First-principles data

crystal & symmetry & system & functional & remark & magnetization M [μB per atom] & lab value \\
\hline
trigonal europium zinc phosphide (EuZn$_2$P$_2$) & P-3m1, #164 & (11-20) surface plane, 8.0-Å-thick slab & DFT-PBEsol & - & 1.40 & - \\
tetragonal intermetallic NiFe & P4mm, #99 & (110) surface plane, 7.1-Å-thick slab & DFT-PBE & - & 1.68 & - \\
tetragonal yttrium manganese arsenide (YMnAs$_2$) & P4/nmm, #129 & - & DFT-PBEsol & - & 0.47 & - \\
D022 VPt$_3$ & - & (100) surface plane, 3.8-Å-thick slab & DFT-r2SCAN & - & 0.31 & - \\
trigonal CrCdSTe & P3m1, #156 & - & DFT-PBEsol & - & 0.87 & - \\
monoclinic hafnium vanadium sulfide (HfVS$_4$) & P2/m, #10 & 2D form, 1-layer-thick film & DFT (LDA) & - & 0.16 & - \\
full-Heusler VMn$_2$Al & - & - & DFT (LDA) & doubtful & 0.47 & saturation moment per atom = 0.455 μB (L2_1) \\
hexagonal intermetallic CoCu & P-6m2, #187 & (11-20) surface plane, 7.4-Å-thick slab & DFT-PBE & - & 0.81 & - \\
tetragonal intermetallic Fe$_2$Co$_3$ & I4/mmm, #139 & - & PW91 & - & 2.14 & - \\
brucite-type H$_2$CoO$_2$ & - & - & DFT-HSE06 & - & 0.60 & - \\
tetragonal intermetallic MnNiAl$_2$ & P4/mmm, #123 & (110) surface plane, 7.8-Å-thick slab & DFT (LDA) & - & 0.61 & - \\
Co (cobalt metal) & - & (0001)-oriented film, around 12 angstroms thick, outermost cobalt swapped out for iridium & DFT (LDA) & - & 1.13 & - \\
CoAg & P4/mmm & - & DFT-PBE & - & 0.90 & - \\
CrB & Cmcm & (001) surface, 11.6 Å film & DFT-r2SCAN & - & 0.23 & - \\
tetragonal intermetallic Mn$_2$CoPd & P4/mmm, #123 & (110) surface plane, 8.3-Å-thick slab & DFT-PBEsol & - & 2.26 & - \\
monoclinic niobium chromium carbide (NbCr$_3$C$_4$) & C2/m, #12 & (100) surface plane, 14.4-Å-thick slab & DFT-PBE & - & 0.46 & - \\
hexagonal intermetallic RhCo & P-6m2, #187 & (11-20) surface plane, 6.6-Å-thick slab & DFT-PBE & - & 1.39 & - \\
orthorhombic titanium tantalum oxide (TiTaO$_4$) & Pmn2$_1$, #31 & - & DFT-PBEsol & - & 0.06 & - \\
RbFe2Bi2 & I4/mmm & (101) surface, 10.5 Å film & DFT-PBEsol & - & 0.95 & - \\
hexagonal FePd (iron palladium) & P6$_3$/mmc, #194 & (10-10) surface plane, 7.0-Å-thick slab & DFT-PBEsol & - & 1.61 & - \\
cubic magnesium cadmium chromium selenide (MgCdCr$_4$Se$_8$) & F-43m, #216 & - & mBJ & - & 0.86 & - \\
orthorhombic intermetallic CoPd$_2$Ni & Cmmm, #65 & - & DFT-r2SCAN & - & 0.90 & - \\
tetragonal barium cobalt arsenide (BaCo$_2$As$_2$) & I4/mmm, #139 & (101) surface plane, 7.3-Å-thick slab & DFT-PBEsol & doubtful & 0.00 & - \\
NiAs-type CrTe & P63/mmc & (11-20) surface, 6.2 Å film & WC & - & 2.00 & - \\
tetragonal intermetallic MnNiCo$_2$Pd$_{12}$ & I4/mmm, #139 & - & WC & - & 0.75 & - \\
monoclinic Co$_3$Se$_4$ (tricobalt tetraselenide) & C2/m, #12 & (001) surface plane, 16.1-Å-thick slab & DFT-PBE & - & 0.15 & - \\
C38-type manganese aluminum germanide & - & - & rVV10 & - & 0.57 & saturation moment per atom = 0.567 μB (Cu2Sb type, spontaneous moment) \\
tetragonal intermetallic VCo$_3$ & I4/mmm, #139 & - & DFT (LDA) & - & 0.38 & - \\
NaCrSe2 & - & (11-20) film, about 8 Å thick (on the ordered crystal's own axes), with Cu for the outermost Na & DFT-HSE06 & - & 0.75 & - \\
thorium palladium silicide (ThPd$_2$Si$_2$) & - & (100)-oriented film, around 10 angstroms thick, outermost palladium swapped out for manganese & DFT (LDA) & - & 0.42 & - \\
monoclinic intermetallic RhCoPt$_2$ & C2/m, #12 & (010) surface plane, 4.0-Å-thick slab & DFT-PBEsol & - & 0.91 & - \\
L10 NiCu & - & (110) surface plane, 3.5-Å-thick slab & DFT-r2SCAN & - & 0.35 & - \\